Simulation summary

Cu₂La₂Cl (P-6m2) was studied in r2SCAN, where its volume equals 25.1 Å³/atom.
Within PBE, IrTi₃N (I4/mcm) is found to have a lowest plasma frequency of any direction of 3.16 eV, a highest plasma frequency of any direction of 3.87 eV, a root-mean-square Fermi velocity of 3.79 10⁵ m/s, a resistivity times mean free path of 16.6 10⁻¹⁶ Ω m², a resistivity times mean free path, along the best axis of 14.1 10⁻¹⁶ Ω m² and a resistivity times mean free path, along the worst axis of 18.2 10⁻¹⁶ Ω m².
Cu₂SrGeSe₄ (Ama2) was studied in a calculation of effective masses (r2SCAN on HSE06's structure, without spin-orbit coupling), where its distance from the holes' edge to the other spin's equals 0.00 eV and its mean mass of the heavier carrier in r2SCAN equals 1.08 mₑ.
Within HSE06, beta-BiKP₂Se₆ is found to have a computed least direct gap of 2.63 eV.
Within r2SCAN+rVV10, LiCa2CuSb4 (Pm) is found to have a volume of 24.3 Å³/atom.
Within r2SCAN, Ga₂BeI₄ (P2₁) is found to have a net magnetic moment of 0.00 μB/atom.
Within rev-vdW-DF2, AlPS4 (P-42c) is found to have a net magnetic moment of 0.00 μB/atom.
LiCdPS4 (I-4) was studied in r2SCAN, where its computed band gap equals 3.21 eV.